First-principles data

Formula & Space group & Functional & Volume [Å³ per atom] \\
\hline
BaIrRhP$_2$ & I-4m2, no. 119 & PBEsol & 19.3 \\
Mn$_{10}$FeNiCo$_8$ & I4/mmm, no. 139 & MEAM (force field) & 11.5 \\